Calculated properties

With MACE-MPA-0 (machine-learned potential), we obtain for PdTa2S4Se2 [C2/m] (remark: doubtful: it includes the strain energy of another functional's geometry) a formation energy per atom of -0.78 eV/atom.
With HSE06, we obtain for the (001) surface of MnFeB3 [Cmcm] (film 10.3 angstroms in thickness) (remark: doubtful: it includes the strain energy of another functional's geometry) a surface energy of 2.52 J m⁻².